{"formula": "a free-standing (011) film of 8 cation layers cut from polar orthorhombic (Pca21) HfO2", "case": "polar axis c, 1×2 cell, with 1 × (O²⁻ added on the positive face and O²⁻ taken off on the negative face) per 74 Å² cell", "xc": "r²SCAN+rVV10", "remark": "not checked against measurements", "mean bond length in cation layer 7 (counted from the polarization's positive face) [Å]": 2.125, "mean bond length in cation layer 8 (counted from the polarization's positive face) [Å]": 2.058}
{"formula": "polar orthorhombic Hf0.5Zr0.5O2 with Ti substituting for 6.25% of the cations", "case": "(111) film at +3% biaxial strain, one quasi-random Hf15Zr15Ti2O64 cell, uniform polarization reversal with the polar and spacer layers swapping roles", "xc": "r²SCAN+rVV10", "remark": "this method missed its lab check; another path to the same state is lower; real films switch at far lower fields", "intrinsic coercive field from the path's steepest slope (forward) [MV/cm]": 9.5, "intrinsic coercive field from the path's steepest slope (backward) [MV/cm]": 8.7}
{"formula": "YAl3N4", "sg": "#8", "case": "C interstitial, an ordered alloy", "xc": "r²SCAN with HSE06 band edges", "remark": "a lower state may be missing", "zero phonon line (electron capture at charge +2) [eV]": 1.88, "relaxation energy (electron capture at charge +2) [eV]": 1.52}
{"formula": "gaseous SnMe(OH)3", "case": "name: trihydroxo(methyl)tin", "xc": "binary-encounter-Bethe (BEB) theory on Hartree-Fock orbitals with an ωB97M-V threshold", "remark": "not checked against measurements", "total electron-impact ionization cross section at 100 eV [Å²]": 11.0, "total electron-impact ionization cross section at 200 eV [Å²]": 9.16, "total electron-impact ionization cross section at 500 eV [Å²]": 5.57, "total electron-impact ionization cross section at 1000 eV [Å²]": 3.42}
{"formula": "isolated neutral Ni–Xe diatomic system", "case": "lowest electronic state found, relative to the separate atoms", "xc": "scalar-relativistic LDA", "remark": "not checked against measurements", "interaction energy (0.7 Å apart) [eV]": 697.9, "interaction energy (0.8 Å apart) [eV]": 421.8, "interaction energy (0.9 Å apart) [eV]": 253.5, "interaction energy (1 Å apart) [eV]": 153.3, "interaction energy (1.1 Å apart) [eV]": 94.10, "interaction energy (1.2 Å apart) [eV]": 58.52}
{"formula": "BCl(NH2) + NH2 dissociation channel of the isolated BCl(NH2)2 molecule", "xc": "r²SCAN-D4//ωB97X-D3(BJ)", "remark": "not checked against measurements", "bond dissociation energy at 0 K [eV]": 5.17}
{"formula": "amorphous hydrogenated silicon carbonitride (a-SiCN:H) containing 39 at.% hydrogen (Si36N22C28H54 model)", "case": "one triplet O2 molecule, at one cell's lowest site, centred 2.69 Å from the nearest atom of the undisturbed glass, closest contact O to H 2.53 Å", "xc": "r²SCAN on r²SCAN+rVV10 geometries", "remark": "not checked against measurements; the glass is a bond-switching model; the search can miss sites where the gas takes an electron or reacts", "solution energy (from the free gas, negative if bound) [eV]": -0.08}
{"formula": "Pd_5 cluster on α-cristobalite SiO2(101) with 4.9 single silanols per nm²", "case": "lowest form found, unreacted with the surface", "xc": "rev-vdW-DF2", "remark": "the same calculation in r2SCAN+rVV10 missed its lab check; may include a change of the surface itself; rests on an intact structure that is metastable against reacting with the surface; a cluster changed between flat and heaped in this method; the flat form isn't level", "energy to split into adsorbed clusters of 3 and 2 atoms [eV]": 2.51}
{"formula": "Si0.5Ge0.5(100)-(2×1), with one Cl on each dimer atom", "case": "reaction Si2H6 → SiH2(SiH3)* + H* (opening one of the surface's Si-Ge bonds), 1.22 nm² cell, gas at 10 Pa", "xc": "transition-state theory on r²SCAN+rVV10", "remark": "this method missed its lab check on sticking probabilities; a lower path may exist; a lower, reacted state exists; one random arrangement of the alloy; with estimated vibrations", "log10 of the prefactor of the reaction from the adsorbed state in s⁻¹ (250 °C)": 11.1, "log10 of the rate constant of the reaction from the adsorbed state in s⁻¹ (250 °C)": -7.1}
{"formula": "elementary step Rh(CH2CHCH2)(CO)* + * → Rh(CH2CHCH2)* + CO* on Rh(211)", "xc": "harmonic transition-state theory on rev-vdW-DF2", "remark": "this method missed its lab check on barriers; the saddle is mainly another motion than the bond's breaking", "log10 of the forward rate constant in s⁻¹ (200 °C)": 8.5, "log10 of the forward rate constant in s⁻¹ (300 °C)": 9.2, "log10 of the forward rate constant in s⁻¹ (400 °C)": 9.7, "log10 of the backward rate constant in s⁻¹ (300 °C, per site at unit coverages)": 8.5}
{"formula": "loss of CO from gas-phase Pd(CO)4⁺ to form Pd(CO)3⁺", "xc": "ωB97M-V//ωB97X-D3(BJ)", "remark": "not checked against measurements", "dissociation energy at 0 K [eV]": 0.54}
{"formula": "H-covered Si(100)-p(2×1) with all dimers doubly occupied (one H per dimer Si)", "case": "Si atom (in C3H7Cl2Si; bonded to C and 2 Cl, and to Si of the surface) of the adsorbed product of the step Si-H* + Si(nPr)Cl3 → Si-Si(nPr)Cl2* + HCl, coverage 0.85 per nm²", "xc": "PBEsol ΔSCF on r²SCAN+rVV10 geometries", "remark": "not checked against measurements; the product may have lower forms", "core-level Si 2p3/2 binding-energy shift (relative to Si bonded to C and 3 Cl in gaseous Si(nPr)Cl3) [eV]": -2.66}
{"formula": "single molybdenum adatom on Ru(0001) whose surface layer is a quarter W", "xc": "transition-state theory on RPBE with r²SCAN+rVV10's prefactor", "remark": "not checked against measurements; the added element's arrangement is assumed", "rate per path of hopping in the easiest direction (25 °C) [s⁻¹]": 0.034, "rate per path of hopping in the easiest direction (100 °C) [s⁻¹]": 22, "rate per path of hopping in the easiest direction (250 °C) [s⁻¹]": 35000, "rate per path of hopping in the easiest direction (400 °C) [s⁻¹]": 2.1e+06}
{"formula": "Cl substitutional at the Se site of freestanding single-layer 1T-HfSe2", "xc": "HSE06", "remark": "depends on the cell's size; not checked against measurements", "formation energy when neutral (from Cl2 gas and solid Se) [eV]": -0.13}
{"formula": "gaseous Hf(OMe)4(PH3)", "case": "name: tetramethoxo(phosphine)hafnium", "xc": "ωB97M-V//ωB97X-D3(BJ)", "O 2p share of the orbital emptied by vertical ionization [%]": 60, "P 3p share of the orbital emptied by vertical ionization [%]": 18, "H 1s share of the orbital emptied by vertical ionization [%]": 12, "P 3s share of the orbital emptied by vertical ionization [%]": 5, "root-mean-square radius of the orbital emptied by vertical ionization [Å]": 2.5}
{"formula": "amorphous InGaZnO4 with 6.9 OH per nm²", "case": "reaction [C4H9S]* + HfCl4 → Cl* + [C4H9S]HfCl3 at a full inhibitor layer of butanethiol (bound by BuSH + OH* → C4H9S* + H2O; 5.2 per nm²), 1.16 nm² cell, gas at 10 Pa", "xc": "transition-state theory on HSE06-D3(BJ)//r²SCAN+rVV10", "remark": "not checked against measurements; from a constrained structure, not a true saddle; one patch of a glass that a learned potential made; the slab has a lower form; with estimated vibrations", "Arrhenius activation energy of the reaction from the adsorbed state (250 °C) [eV]": 0.34, "log10 of the rate constant of the reaction from the adsorbed state in s⁻¹ (250 °C)": 9.8, "log10 of the reaction probability per collision (250 °C)": -3.6}
{"formula": "polar Pca2₁ Hf0.5Zr0.5O2 containing La on 6.25% of cation sites together with compensating O-site vacancies on 1.56% of O sites", "case": "(111) film at -1% biaxial strain, one quasi-random Hf15Zr15La2O63 cell, uniform polarization reversal with oxygen crossing the cation planes, through Pbcm", "xc": "r²SCAN+rVV10", "volume per cation site (at the transition state) [Å³]": 33.29, "theoretical band gap (at the transition state) [eV]": 4.0}
{"formula": "beta-ZrSi", "sg": "Cmcm", "case": "averaged over orientations, single crystal with fully diffuse surfaces", "xc": "PBEsol + a Boltzmann size-effect model", "remark": "not checked against measurements; its bulk resistivity comes from a calculation that missed its lab check", "thin-film resistivity at 295 K (5 nm thick) [μΩ cm]": 33.1, "thin-film resistivity at 295 K (10 nm thick) [μΩ cm]": 23.2, "thin-film resistivity at 295 K (20 nm thick) [μΩ cm]": 17.6, "thin-film resistivity at 295 K (50 nm thick) [μΩ cm]": 14.0}
{"formula": "an isolated pair of neutral Te and Hg atoms", "case": "lowest electronic state found, the interaction energy over the bare nuclei's repulsion", "xc": "scalar-relativistic r²SCAN", "remark": "not checked against measurements", "screening function (0.4 Å apart)": 0.0595, "screening function (0.45 Å apart)": 0.0468, "screening function (0.5 Å apart)": 0.0378, "screening function (0.6 Å apart)": 0.0255, "screening function (0.7 Å apart)": 0.0173, "screening function (0.8 Å apart)": 0.0119}
{"formula": "elementary step SiH2OH* + * → SiHOH* + H* on Mo(110)", "xc": "RPBE//rev-vdW-DF2", "remark": "not checked against measurements", "reaction energy (each species adsorbed separately) [eV]": -0.43}
{"formula": "(33-64) TB in WC-type TaN", "xc": "r2SCAN", "remark": "not checked against measurements", "work of cleaving the perfect crystal on the boundary's planes [J/m²]": 7.00}
{"formula": "cleavage of the Si–C bond in SiF3-CH3, a molecular model of low-k organosilicate glass, by aqueous HF", "case": "1 further explicit water, etchant at 1 mol/L, associative path", "xc": "PBE0-D3(BJ)/SMD//B3LYP-D4", "remark": "this method missed its lab check; in ωB97M-V/SMD it lies below a neighboring minimum, so is no barrier from that side", "Gibbs energy of the first transition state relative to the separated reactants (Si-F forms and H transfer, 25 °C) [kJ/mol]": 51.4}
{"formula": "α-Al2O3", "sg": "#167", "case": "Ir-on-Al substitution, net spin 1 μB at charge -3 and 0 μB at charge -4", "xc": "r²SCAN + one-dimensional multiphonon theory with HSE06 coupling", "remark": "one charge is never the lowest (negative U); an unsure charge correction; one vibration describes it poorly; the repulsion is overstated; such values missed their lab check badly, and real capture can be far faster", "direct multiphonon capture cross-section at 300 K (electron capture at charge -3) [cm²]": 5.4e-19}
{"formula": "a-In–Ga–Zn–O with cation ratio In:Ga:Zn = 5:1:3", "case": "Zn atom (bonded to 5 O; to 6 O without the defect; 3.69 Å from the defect) at interstitial H (charge -1; as a hydroxyl; nearest metals In at 2.5 Å, In at 2.6 Å, In at 2.6 Å, In at 2.7 Å and Zn at 3.4 Å)", "xc": "r2SCAN", "remark": "not checked against measurements; a learned potential made the glass; it may ionize in a larger cell; metals trap two of the electrons, and in HSE06 such forms are almost never as stable as charge +1; includes a lasting rearrangement of the glass; without the cell's charged background, about 0.2 eV higher per unit of positive charge; with the core hole its sign may differ", "initial-state Zn 1s binding-energy shift (relative to its element's mean in the defect-free film) [eV]": 0.44, "initial-state Zn 1s binding-energy shift (relative to the same atom without the defect) [eV]": 0.86}
{"formula": "reaction of [Ni(C2H7NO)(H2O)4]²⁺ with C2H7NO in water to give [Ni(C2H7NO)2(H2O)2]²⁺ and 2 H2O", "case": "ligand, in any protonation state: ethanolamine", "xc": "ωB97M-V/SMD//B3LYP-D4 with 12 explicit outer waters", "remark": "this method missed its lab check; the method's mean absolute error on like measurements is 1.8 log units", "log10 of the binding constant at 25 °C": 3.4, "standard Gibbs energy of reaction at 25 °C [kJ/mol]": -19.3}
{"formula": "a-In-Ga-O (cation ratio In:Ga = 1:1)", "case": "O atom (of a hydroxyl; neighbours Ga at 1.95 Å (which has 5 O), In at 2.09 Å (6 O), In at 2.49 Å (6 O); H at 0.971 Å; 0.97 Å from the defect) at interstitial H (charge +1; as a hydroxyl; nearest metals Ga at 2.5 Å, Ga at 2.6 Å, In at 2.7 Å, In at 3.0 Å and In at 3.0 Å), 1 eV broadening, energy scale calibrated to ZnO's measured peak", "xc": "LAK with a full core hole on r²SCAN geometries", "remark": "such values missed their lab check; a learned potential made the glass", "onset of the O K-edge absorption (where the cross-section reaches 0.25 Mb) [eV]": 534.00, "centroid of the O K-edge absorption (over 528 to 548 eV) [eV]": 539.74, "peak energy of the O K-edge absorption (1st of 3 peaks) [eV]": 536.6, "peak energy of the O K-edge absorption (2nd of 3 peaks) [eV]": 541.1, "peak energy of the O K-edge absorption (3rd of 3 peaks) [eV]": 543.7}
{"formula": "CFBr2⁻ + Cl dissociation channel of electron attachment to an isolated CFClBr2 molecule", "xc": "PBE0-D3(BJ)//ωB97X-D3(BJ)", "remark": "not checked against measurements", "thermochemical threshold energy at 0 K [eV]": 0.92}
{"formula": "Re3P4", "sg": "#12", "case": "r2SCAN structure, axes b < c < a", "xc": "HSE06", "product ρλ of resistivity and mean free path (constant mean free path, from the conductivity's mean over directions) [×10⁻¹⁶ Ω m²]": 20.1}
{"formula": "a-In–Ga–Zn–O with cation ratio In:Ga:Zn = 2:2:1", "case": "In atom (bonded to 6 O at 2.07 to 2.44 Å), defect-free, quenched sample 4", "xc": "HSE06 on r²SCAN geometries", "remark": "such values missed their lab check, which had only other elements; a learned potential made the glass", "quadrupole coupling C_Q of ¹¹⁵In [MHz]": 394}
{"formula": "hydroxylated (-111) surface of monoclinic ZrO2, with 4.5 bridging OH groups per nm²", "case": "reaction O-H* + MoCl5 → O-MoCl4* + HCl at a full inhibitor layer of bis(dimethylamino)dimethylsilane (bound by SiMe2(NMe2)2 + H* → SiC4H12N* + C2H7N; 2.3 per nm²), less one molecule per cell,, 1.33 nm² cell, gas at 10 Pa", "xc": "transition-state theory on r²SCAN+rVV10", "remark": "not checked against measurements; with estimated vibrations", "Arrhenius activation energy of the reaction from the adsorbed state (400 °C) [eV]": 1.74, "log10 of the prefactor of the reaction from the adsorbed state in s⁻¹ (400 °C)": 13.6, "log10 of the rate constant of the reaction from the adsorbed state in s⁻¹ (400 °C)": 0.6, "log10 of the reverse rate constant in s⁻¹ (400 °C)": 3.4, "log10 of the reaction probability per collision (400 °C)": 0.0}
{"formula": "InAl7N8", "sg": "Cm", "case": "interstitial Mg, an ordered alloy", "xc": "r2SCAN", "Bader charge of the Mg atom (defect charge +2) [e]": 1.68}
{"formula": "SiI3N(C(CH3)(NCH(CH3)2))(CH(CH3)2) adsorbed on the (100) surface of CoSi terminated by both Co and Si", "xc": "detailed balance with unit sticking on rev-vdW-DF2", "remark": "this method missed its lab check on binding energies; an adsorbate has partly split; a lower, chelated state may have been missed", "log10 of the desorption rate constant in s⁻¹ (200 °C)": -7.5, "log10 of the desorption rate constant in s⁻¹ (300 °C)": -2.9, "log10 of the desorption rate constant in s⁻¹ (400 °C)": 0.3}